Computed values

Within DFT (LDA), HgMgZnS2Se (space group Pm) is found to have an energy of mixing from HgZn2S2Se and HgMg2S2Se in the R3m structure of 9.018 meV/atom.